Simulation summary

| Crystal | Theory | Remark | Activation barrier from the separately adsorbed reactants [eV] |
|---|---|---|---|
| reaction CH3C(O)2CHC(CH2)O* + O* → CH3C(O)2CHC(CH)O* + OH* on the Ru(10-15) surface | optB88-vdW//rev-vdW-DF2 | the same calculation in rev-vdW-DF2 missed its lab check | 1.91 |